Simulation summary

YB in #62, (1 0 0) surface plane, Y termination above Y and 2 B; DFT (r2SCAN); workfunction 2.80 eV
Dy2O3 in Ia-3, interstitial Dy, in the growth that favours it most; r2SCAN with HSE06 band edges; formation energy (charge +3, Fermi level at VBM) -8.55 eV; formation energy (charge +2, Fermi level at VBM) -4.64 eV; formation energy (charge +1, Fermi level at VBM) -0.07 eV; formation energy (charge 0, Fermi level at VBM) 4.57 eV; formation energy (charge -1, Fermi level at VBM) 9.72 eV
BaAs3 in C2/m, (110) surface, ending in half a plane of As over As; r2SCAN+rVV10; workfunction 3.81 eV
Zr3Pd4Bi2Sb2 in #121, (1 0 1) surface plane, a half layer of Bi termination above Pd; DFT (r2SCAN); half the trace of the surface stress tensor (tensile positive) 1.2 N/m